{"compound": "CsPa2Br8", "space_group": "P-1", "method": "r²SCAN+rVV10", "cesium 5p occupation number per atom": 6.0, "occupied Cs 5p band centre relative to the VBM [eV]": -9.15, "protactinium 6d occupation number per atom": 2.2, "protactinium 5f occupation number per atom": 1.9, "occupied Pa 5f band centre relative to the VBM [eV]": -1.09, "bromine 4p occupation number per atom": 5.3}
{"compound": "Mn2SnF6", "space_group": "P-31m", "method": "r²SCAN+U", "heat of formation [eV/atom]": -2.71}
{"compound": "Sr2FeRuO6", "space_group": "C2/m", "method": "r²SCAN+U", "electron effective mass [m0]": 2.30}
{"compound": "Tl2Ag2MnO6", "space_group": "C2/m", "method": "r²SCAN shifted to the HSE06 gap", "n∞": 2.42, "ion-clamped dielectric constant": 5.84, "589 nm refractive index": 2.67, "static electronic birefringence": 0.201, "birefringence (λ = 589 nm)": 0.308, "direct absorption onset at α = 1 μm⁻¹ [eV]": 2.21}